1. AlGa2P3 (space group Cm, #8): r2SCAN meta-GGA (remark: doubtful) electron effective mass 0.33 m_0
2. ZnCuRhHf (space group I-4m2, #119), fixed HfRhPtZn cell: DFT (PBEsol) electronic density of states near the Fermi level (within about 0.2 eV) 0.654 states/eV per atom, Fermi velocity averaged over the Fermi surface 2.844 10⁵ m/s
3. half-Heusler BiNiEr: r2SCAN meta-GGA magnetic moment 0.99 Bohr magnetons per atom
4. AlGa6PSb6 (space group Imm2, #44), -3% (001) biaxial strain, out-of-plane dimension fixed: r2SCAN meta-GGA calculated lowest direct bandgap 0.856 eV
5. GaInB5Sb7 (space group R3m, #160): r2SCAN meta-GGA theoretical density 5.868 g/cm³, average nearest-neighbour interatomic distance 2.346 Å, a 3.732 Å, c lattice constant 76.80 Å, mean bond length between the B site and its 4 nearest neighbours 2.283 Å
6. Hf4SnSSe9 (space group Cm): HSE06+D3 theoretical density 6.811 g/cm³, average nearest-neighbour interatomic distance 2.635 Å, a 32.43 Å, unit cell dimension b 3.739 Å, c lattice constant 6.337 Å, β (conventional cell) 90.70 °
7. Ga4InNAs4 (space group R3m, #160): r2SCAN meta-GGA ΔE_f -0.34 eV/atom
8. Mn2S3 (space group R-3c, #167), pressure: 6 GPa: HSE12 maximum site-projected spin moment 3.482 Bohr magnetons
9. Zr2SnTe3Se3 (space group P3m1, #156): HSE06+D3(BJ) calculated band gap 0.00 eV
10. Li7Al (space group P-1): DFT (PBEsol) electronic density of states near the Fermi level (within about 0.2 eV) 0.394 states/eV per atom, G_Hill 10.45 GPa, E_VRH 26.65 GPa, polycrystalline Poisson's ratio ν (Hill average) 0.276, polycrystalline P-wave velocity 6.222 km/s, polycrystalline transverse sound velocity 3.464 km/s
11. NpCuSbO (space group P4/nmm): MACE-MPA-0 (machine-learned potential) ΔE_f -1.37 eV/atom
12. zircon-type ScVO4 (space group I41/amd): HSE06 hybrid DFT a 6.787 Å, c lattice constant 6.109 Å, theoretical density 3.774 g/cm³, average nearest-neighbour interatomic distance 1.768 Å [observed: a = 6.775, c = 6.136 Å (zircon), density = 3600 kg/m³]
13. Mg2LaTaO6 (space group R-3), +3% uniaxial strain along [11-20]: DFT (PBEsol) calculated lowest direct bandgap 4.097 eV
14. BaSb3 (space group P21/c, #14), -3.6% (001) biaxial strain: HSE06 hybrid DFT calculated band gap 0.94 eV
15. NbScF8 (space group Amm2, #38): DD-RSH-CAM calculated band gap 9.47 eV
16. SO3 (space group Ama2): HSE06+D3 a 4.732 Å, unit cell dimension b 9.308 Å, c lattice constant 4.834 Å, theoretical density 2.497 g/cm³, average nearest-neighbour interatomic distance 1.444 Å [observed: SO3 (phase not stated): density = 2.29 g/cm³ (298 K)]
17. Pt3TaS3Se5 (space group P3m1, #156): HSE06+D3(BJ) calculated band gap 0.00 eV
18. MnAl2GeO6 (space group R3), on the lattice of MnAl2SnO6: r2SCAN meta-GGA K_0 167 GPa
19. Au2Mo (space group Cmcm, #63): HSE06 hybrid DFT calculated band gap 0.00 eV
20. GaMn5 (space group Cmmm, #65): MACE-MPA-0 (machine-learned potential) (remark: doubtful: it relaxed to a cell whose proportions differ from the given one's by over 8%) G_Hill 74.07 GPa, E_VRH 192.4 GPa, polycrystalline Poisson's ratio ν (Hill average) 0.299, polycrystalline P-wave velocity 5.662 km/s, polycrystalline transverse sound velocity 3.032 km/s, Debye temperature from elastic wave velocities 442.4 K
21. Al9Ag2Cu4 (space group C2/m, #12), uniaxial strain ∥ [010]: +0.75%: AM05 electronic density of states near the Fermi level (within about 0.4 eV) 0.320 states/eV per atom
22. ScC2 (space group C2/m, #12): PET-OMat-S (machine-learned potential) volume per atom 11.5 Å3/atom
23. In4Au (space group I41/a, #88): MACE-MPA-0 (machine-learned potential) G_Hill 8.43 GPa, E_VRH 23.64 GPa, elastic constant C11 55.95 GPa, elastic constant C12 31.09 GPa, elastic constant C13 32.77 GPa, elastic constant C33 59.59 GPa
24. ordered LaAs0.8Sb0.2 (space group I4/mmm, #139): HSE06 hybrid DFT electronic density of states near the Fermi level (within about 0.2 eV) 0.039 states/eV per atom
25. HfBi12O20 (space group I23, #197), +3.6% (001) biaxial strain, out-of-plane dimension fixed: DFT (PBEsol) electron effective mass 0.54 m_0
26. C10H10Au2Cl2N2Se2 (space group P-1, #2): rVV10 lowest optical-branch frequency at the BZ center (negative for an imaginary mode) 23.32 cm⁻¹
27. FrKNaAs (space group P-3m1): HSE06 hybrid DFT ΔE_f -0.38 eV/atom
28. Zn5Ba6O15 (space group R32, #155): SevenNet-0 (machine-learned potential) (remark: without LO-TO splitting) highest optical phonon frequency at Γ 446 cm⁻¹
29. Ni3Ag3Sn2 (space group P4mm): DFT (PBEsol) electronic density of states near the Fermi level (within about 0.2 eV) 0.590 states/eV per atom
30. Pb2Ga2KCs (space group P4mm, #99): HSEsol (remark: doubtful: the k-mesh, or the interpolation on it, may be too coarse) electronic density of states near the Fermi level (within about 0.2 eV) 0.189 states/eV per atom
31. Al3B3Sb4As2 (space group P3m1, #156): SG4 electronic density of states near the Fermi level (within about 0.4 eV) 0.174 states/eV per atom
32. Co7Ni2 (space group P-31m): HSE06 hybrid DFT volume per atom 11.6 Å3/atom